We ran ωB97M-V/SMD//B3LYP-D4 on the aqueous cleavage of the Ge-O bond of Ge(OGeH3)(OH)2-OGeH3 (a cluster model of GeO2) by HCl (3 further explicit waters, etchant at 1 mol/L, its parts already together, associative path) (remark: this method missed its lab check; the change with temperature is unreliable) and found that its Gibbs free energy barrier at 80 °C (largest rise from the reactants or any preceding minimum) is 29.5 kJ/mol and its lg(k/s⁻¹) per bond from Eyring theory at 80 °C and c(preassociated etchant) = 1 mol/L is 8.5.
We ran ωB97M-V/SMD//B3LYP-D4 on Si cluster model Si(SiH3)2(OH)-SiH3 undergoing Si-Si oxidation by aqueous peroxyacetic acid (3 further explicit waters, etchant at 1 mol/L, multistep oxidation) (remark: this method missed its lab check; the change with temperature is unreliable) and found that its Gibbs free energy barrier at 80 °C (largest rise from the reactants or any preceding minimum) is 98.7 kJ/mol and its log10(k_Eyring/s⁻¹) per bond at 80 °C with 1 mol/L etchant is -1.7.